DFT results

compound  symmetry  functional  formation energy [eV/atom]  measured
KCdSb  P-6m2  HSEsol  -0.43  -
cubic perovskite cesium europium chloride  -  r2SCAN+rVV10  -2.62  -
RhBeAl  Pnma, #62  DFT-r2SCAN  -0.62  -
YPtIn$_{4}$  Cmcm, #63  DFT-r2SCAN  -0.60  -
MnCrO4  Pca21  r2SCAN+U  -1.89  -
CrHfTaO$_{6}$  Fdd2, #43  DFT-PBE  -2.77  -
Rb$_{2}$AgTaS$_{4}$  I-4, #82  HSEsol  -1.08  -
YHSe  P-6m2, #187  r2SCAN+rVV10  -1.69  -
TaNbO$_{2}$N$_{2}$  P-1, #2  r2SCANh  -2.10  -
copper(I) tetracyanoborate  P-43m, #215  DFT-r2SCAN  0.21  -
Ta$_{3}$MoSiP$_{3}$  Pmm2, #25  r2SCAN+rVV10  -0.83  -
Li$_{3}$Ac$_{3}$P$_{4}$  R-3m, #166  r2SCAN+rVV10  -1.37  -
La$_{2}$Mn$_{7}$O$_{10}$  I-4m2, #119  r2SCAN+U  -2.33  -
LuMg$_{2}$RuO$_{6}$  R3, #146  DFT-r2SCAN  -2.53  -
MgBe$_{3}$SiC$_{3}$  P2$_{1}$/m, #11  DFT-r2SCAN  -0.19  -
CaCu5As3  Cmcm  r2SCAN+rVV10  -0.31  -
Cs(PF$_{6}$)Ne$_{2}$  Fm-3m, #225  r2SCAN0  -2.50  -
Sr$_{2}$LaGaO$_{5}$  Fmmm, #69  DFT-r2SCAN  -2.98  -
trinickel disulfide  P3$_{2}$21, #154  DFT-r2SCAN  -0.30  Ni3S2 (heazlewoodite, R32): formation enthalpy = -216.3 kJ/mol (298.15 K)
K2AgPdF6  I4/m  DFT-r2SCAN  -2.12  -
Ba3In2O5Te  P4/mmm  DFT-HSE06  -2.10  -
Rb$_{3}$(OH)$_{3}$·2H$_{2}$O  Cm, #8  r2SCAN+rVV10  -1.33  -
PaHfSe4  P2/m  DFT-r2SCAN  -1.54  -
SiBrF$_{3}$  R3m, #160  DFT-HSE06  -2.70  -